Calculated properties

Task: estimate the revPBE0 result for triclinic CuGe$_{2}$O$_{5}$ [P$\bar{1}$] (at the lattice parameters of CdGe$_{2}$O$_{5}$).
Answer: theoretical band gap 3.7 eV